compound	functional	remark	result
Bi(0001) on ThO₂(110) (fluorite structure)	r2SCAN+rVV10 with HSE06 band edges	-	E_c − E_F at the interface 3.34 eV
VIr3 on InAlAs2(110)	r2SCAN with HSE06 band edges	this method failed its lab check	E_c − E_F at the interface 0.55 eV; E_F − E_v at the interface 0.81 eV
SrSi/ZnSe(110) stack	r2SCAN with HSE06 band edges	this method failed its lab check	E_c − E_F at the interface 0.07 eV; E_F − E_v at the interface 2.22 eV
Ag(001) on BaO-terminated BaTiO₃(001) (cubic perovskite structure)	r2SCAN+rVV10 with HSE06 band edges	-	E_c − E_F at the interface 1.89 eV